Computed values

- GaAl (space group R-3m), (10-10) surface, 5.0 Å film: GGA-PBEsol surface energy 0.7 J/m²
- Nb2CN(100) slab (space group Imm2, no. 44), 7.5 Å film: GGA-PBEsol (remark: doubtful: it includes the strain energy of another functional's geometry) surface energy 3.1 J/m²
- Ga6AsP2Sb3(10-10) slab (space group P31m, no. 157), 18.7 Å film: PET-MAD-S 1.6 (machine-learned potential) surface energy 0.5 J/m²
- NiW(110) slab (space group P4/mmm, no. 123), 9.4 Å film: GGA-PBE (remark: doubtful: it includes the strain energy of another functional's geometry) surface energy 2.8 J/m²
- YNi2B2C(100) slab (space group I4/mmm, no. 139), 7.0 Å film: GGA-PBEsol surface energy 2.5 J/m²
- delta′-Ti2N(001) slab, 4.4 Å film: GGA-PBE surface energy 1.7 J/m²
- rutile VO2 (space group P42/mnm), (100) surface, 11.5 Å film: GGA-PBE surface energy 0.4 J/m²
- FeCoB2(100) slab (space group Pmn21, no. 31), 6.0 Å film: WC (remark: doubtful: it includes the strain energy of another functional's geometry) surface energy 3.5 J/m²
- Cd3SSeTe(11-20) slab (space group P3m1, no. 156), 4.4 Å film: PBEsol+D3(BJ) (remark: doubtful: it includes the strain energy of another functional's geometry) surface energy 0.4 J/m²
- Ga2AlSb3(010) slab (space group Imm2, no. 44), 6.5 Å film: RPBE (remark: doubtful: it includes the strain energy of another functional's geometry) surface energy 0.4 J/m²
- CdMnSe2(11-20) slab (space group R3m, no. 160), 4.3 Å film: MACE-MPA-0+D3(BJ) (machine-learned potential) surface energy 0.5 J/m²
- CoNiSi2(010) slab (space group Pmc21, no. 26), 5.8 Å film: r²SCAN (remark: doubtful: it includes the strain energy of another functional's geometry) surface energy 3.2 J/m²
- InGa2As3 (space group Imm2), (100) surface, 8.1 Å film: GGA-PBEsol (remark: doubtful: it includes the strain energy of another functional's geometry) surface energy 0.6 J/m²
- fcc Au(001) slab, 4.1 Å film: rSCAN (remark: doubtful: it includes the strain energy of another functional's geometry) surface energy 1.0 J/m² [experiment: Au (fcc, Fm-3m): mean surface energy = 1.4 J/m² (solid surface tension)]
- Ti2N2O(010) slab (space group Cmc21, no. 36), 12.0 Å film: GGA-PBEsol surface energy 1.4 J/m²
- ordered PbS0.5Se0.5(100) slab (space group P4/nmm, no. 129), 4.3 Å film: r²SCAN (remark: doubtful: it includes the strain energy of another functional's geometry) surface energy 0.2 J/m²
- HgSnNP (space group P3m1), (11-20) surface, 3.9 Å film: GGA-PBEsol (remark: doubtful: it includes the strain energy of another functional's geometry) surface energy 0.5 J/m²
- Mg3Zn2CdO6(10-10) slab (space group P31m, no. 157), 5.0 Å film: r²SCAN surface energy 1.3 J/m²
- Co3Ge2(11-20) slab (space group P-6m2, no. 187), 7.9 Å film: r²SCAN+rVV10 (remark: doubtful: it includes the strain energy of another functional's geometry) surface energy 1.7 J/m²
- PtNiGa2(110) slab (space group P4/mmm, no. 123), 6.4 Å film: GGA-PBEsol surface energy 1.0 J/m²
- MgCd4Se5 (space group R3m), (11-20) surface, 4.4 Å film: PET-OMat-S (machine-learned potential) surface energy 0.2 J/m²
- Al2S3 (space group R-3c), (10-10) surface, 3.5 Å film: DFT-LDA surface energy 0.5 J/m²
- CrWB2(010) slab (space group Amm2, no. 38), 9.1 Å film: rVV10 (remark: doubtful: it includes the strain energy of another functional's geometry) surface energy 4.0 J/m²
- InBNSb(11-20) slab (space group R3m, no. 160), 5.4 Å film: r²SCAN surface energy 0.6 J/m²
- RbSn3(0001) slab (space group P63/mmc, no. 194), 8.1 Å film: vdW-DF-cx (remark: doubtful: it includes the strain energy of another functional's geometry) surface energy 0.4 J/m²
- CsLiBr2 (space group P4/nmm), (100) surface, 15.7 Å film: PBE+D3 (remark: doubtful: it includes the strain energy of another functional's geometry) surface energy 0.3 J/m²
- Ta2NbN3 (space group P-62m), (10-10) surface, 9.0 Å film: GGA-PBE (remark: doubtful: it includes the strain energy of another functional's geometry) surface energy 3.3 J/m²
- ferroelectric NaNO2(110) slab, 8.9 Å film: GGA-PBEsol surface energy 0.1 J/m²
- Pt2Ga3(0001) slab (space group P-3m1, no. 164), 10.5 Å film: GGA-PBE (remark: doubtful: it includes the strain energy of another functional's geometry) surface energy 1.0 J/m²
- Hf2CSi(100) slab (space group Pmn21, no. 31), 9.6 Å film: PET-MAD-S 1.6 (machine-learned potential) surface energy 2.6 J/m²
- PdNiGeSi(110) slab (space group Pmm2, no. 25), 4.6 Å film: GGA-PBEsol surface energy 1.0 J/m²
- ordered Ga0.5Al0.5As(11-20) slab (space group P3m1, no. 156), 6.0 Å film: WC (remark: doubtful: it includes the strain energy of another functional's geometry) surface energy 0.7 J/m²